* ErYO2(OH)2 (Pm): r²SCAN shifted to the HSE06 gap (remark: 4f levels left out) onset of direct absorption at 1 per μm 6.27 eV, calculated onset above band gap 0.53 eV, onset of direct absorption at 10 per μm 6.64 eV, direct absorption at 589 nm 0.00 per μm, efficiency of an ideal solar cell 0.5 μm thick by direct absorption 0.0 %
* LiZnVF6 (P321): r²SCAN+U shifted to the HSE06 gap onset of direct absorption at 1 per μm 3.74 eV, calculated onset above band gap 0.05 eV, onset of direct absorption at 10 per μm 7.20 eV, direct absorption at 589 nm 0.00 per μm, efficiency of an ideal solar cell 0.5 μm thick by direct absorption 0.3 %